Cs₃Na₂TaO₅ (space group C2/c), temperature: 300 / Boltzmann equation in PET-MAD, on a structure that the potential relaxed and DFT didn't / average phonon linewidth as a percentage of frequency at 300 K from a BTE calculation with a machine learning potential (MLP): 8.1 %
LiMg₈Ag₇Sb₈ (space group I-4m2), temperature: 300 / Boltzmann equation in PET-MAD, on a structure that the potential relaxed and DFT didn't / average phonon linewidth as a percentage of frequency at 300 K from a BTE calculation with a machine learning potential (MLP): 8.6 %